DFT results

Crystal	Space group	Method	Remark	ΔEf [eV/atom]
Ti3S2Se2Te2	P3m1	rVV10	-	-1.06
Y2Rh2In	Immm	r2SCAN+rVV10	-	-0.85
Fe4MnSc	F-43m, No. 216	LDA	doubtful: it includes the strain energy of another functional's geometry	0.09
IrHf2Mg	Fm-3m, No. 225	PET-OMAD-S (machine-learned potential)	-	-0.34
HfZn2O4	Imma, No. 74	PBEsol	-	-2.33
Nb3Mo2	I4/mmm	PBEsol	-	-0.12
AlGaInAs3	Pmm2, No. 25	r2SCAN+D4	doubtful: it includes the strain energy of another functional's geometry	-0.46
ordered Mg0.25Hg0.125Zn0.625S	P3m1, No. 156	SG4	-	-0.79